Calculated properties

Within DFT (LDA), Zn substituting for Ge in beta-MoGe2 in I4/mmm (1 in 18) (remark: doubtful: it includes the strain energy of another functional's geometry) is found to have an energy of substitution of 0.39 eV.
Cr₃Pt₁₂V in Im3̄m was studied in SCAN+rVV10 (remark: doubtful: it includes the strain energy of another functional's geometry), where its enthalpy of mixing ΔH_mix from the Pm3̄m end members VPt₃ and CrPt₃ equals -15.63 meV per atom.